## BiSbTe3 (space group R3m), sheet, 1 layer
HSE results
calculated band gap: 1.22 eV